First-principles data

compound; symmetry; system; method; result; measured
cubic Laves phase lanthanum dialuminide; Fd3̄m; -; DFT-r2SCAN; "ρ_calc 4.79 g/cm3; formation energy ΔEcp relative to the most competing phases -62 meV/atom; atomization energy per atom 4.25 eV per atom; total DOS at the Fermi energy 0.61 per eV per atom"; density 4.74 g/cm³ (X-ray density)
B1 zinc monoxide; -; -; DFT-r2SCAN; magnetization M 0.00 μ_B/atom; "ZnO (P63mc): saturation moment per atom 0.0045 μB (298 K, defect-induced, 480 nm sputtered oxygen-tuned film; thicker films diamagnetic, SQUID magnetometry)"
GeS (germanium(II) sulfide); Pca2₁; -; vdW-DF3-opt2; magnetization M 0.00 μ_B/atom; -
Na2HfF6; P-1; -; DFT-r2SCAN; heat of formation -3.65 eV per atom; -
aluminum on the (110) surface of silicon; -; -; PBEsol line-up and work functions (HSE06 valence edge cancels); pinning parameter S 0.10; -
Cs₃Ba₅Au₁₀Sn₂; R3̄m; -; DFT-PBE; magnetization M 0.00 μ_B/atom; -
N/CH₃-functionalized 3C-SiC(111) (C face, N:CH₃ = 2:1, ε = +0.8%); -; -; DFT-HSE06; "ionisation potential Ip 5.63 eV; electron affinity (EA) 3.45 eV"; -
GaN: GaN with 1 C, 1 Mg and 1 H added, and 1 Ga and 2 N removed, structure 68c861; -; -; PBEsol; energy change from the start -0.95 eV; -
LiYF₄ (lithium yttrium tetrafluoride); P4/nbm; -; DFT-r2SCAN; theoretical lowest direct bandgap 8.22 eV; LiYF4 (scheelite, I41/a): band gap 10.3 eV (single crystal)
rhombohedral double perovskite Ba₂BiSbO₆; -; -; DFT-r2SCAN; heat of formation -2.23 eV per atom; -
spinel ZnSc₂O₄; -; -; DFT-HSE06; theoretical energy gap 4.88 eV; -
YSn₂; Cmcm; (021) surface; DFT-PBE; surface energy per unit area 0.84 J/m2; -
Ta₆CN₂; P3̄1m; -; DFT-r2SCAN; theoretical energy gap 0.00 eV; -
Hf₆Ti₅N₁₂; R3̄m; -; DFT-r2SCAN; cell volume per atom 11.3 Å3/atom; -
SrCl₂ (strontium dichloride); P4̄2₁m; -; r2SCAN+rVV10; heat of formation -2.91 eV per atom; SrCl2 (Fm-3m): formation enthalpy -829.4 kJ/mol, or -2.865 eV/atom
Rh₃Sb₂Te₆; R3̄; (101̄1) surface; learned potential, on a structure that it relaxed and DFT didn't; "MLIP adsorption energy E_ads of H at the MLIP-relaxed geometry -0.11 eV; MLIP adsorption energy E_ads of S at the MLIP-relaxed geometry 0.20 eV; E_ads(H) − E_ads(S) (MLIP relaxation and energies) -0.31 eV"; -